formula, space group, case, theory, remark, formation energy [eV]
Cd3ZnSe2Te2, Pmm2, "neutral Cd-on-Zn antisite, 32-atom cell, from the pure elements", HSE06, -, 0.04
La8Ge3AsTe4, No. 166, "neutral tellurium vacancy (V(Te)) (site 1 of 2), relative to the pure elements, supercell of 32 atoms", PET-OMat-S (machine-learned potential), -, 3.87
MgSn3O4, -, "neutral Mg vacancy in a sheet, 32-atom cell, from the pure elements", LAK, doubtful: it includes the strain energy of another functional's geometry, 4.91
Ga8PAs4Sb3, No. 160, "neutral phosphorus-on-antimony antisite (P(Sb)) (site 1 of 3), relative to the pure elements, supercell of 48 atoms", r²SCAN, -, -0.72